{"compound": "monoclinic NpBa2K2O6", "space_group": "C2/m, No. 12", "method": "DFT (r2SCAN)", "net magnetic moment [μB per atom]": 0.1}
{"compound": "orthorhombic CuY2S", "space_group": "Cmcm, No. 63", "method": "DFT (r2SCAN)", "volume [Å³ per atom]": 22}